At the r²SCAN+rVV10 level, SO2Cl2 adsorbed on bare Cu(111) (coverage 1.14 per nm², reacted: split into SO2 (on Cu) and 2 × Cl (on Cu), 2 S-Cl bonds opened) shows a shortest bond from adsorbate Cl to surface Cu of 2.34 Å and a shortest bond from adsorbate O to surface Cu of 2.02 Å.